Calculated properties

With PBEsol, we obtain for the (11-20) face of rhombohedral Ga<sub>3</sub>In<sub>2</sub>Sb<sub>5</sub> [R3m] (film thickness 8.9 Å) a surface energy γ of 0.46 J/m^2.
Calculations on the (100) surface of GeSc2Se2Te2 [Imm2] (5.6 Å film) with SevenNet-0 (machine-learned potential) yield a surface energy γ of 0.08 J/m^2.
Calculations on the (11-20) face of rhombohedral InGa<sub>4</sub>Sb<sub>5</sub> [R3m] (film thickness 4.4 Å) with RPBE (remark: doubtful: it includes the strain energy of another functional's geometry) yield a surface energy γ of 0.25 J/m^2.
Calculations on the (0001) face of hcp rhodium metal (film thickness 15.2 Å) with PET-OMat-S (machine-learned potential) yield a surface energy γ of 2.03 J/m^2.